Computed values

Compound  Symmetry  Functional  Remark  Result
La3AuSnS7  P63, #173  r2SCAN meta-GGA  signs depend on the cell's orientation  piezoelectric modulus e14 0.07 C/m²; piezoelectric modulus e15 0.15 C/m²; piezoelectric modulus e31 0.37 C/m²; piezoelectric modulus e33 -0.97 C/m²
IrSbTe  P213, #198  r2SCAN meta-GGA  signs depend on the cell's orientation  piezoelectric modulus e14 0.14 C/m²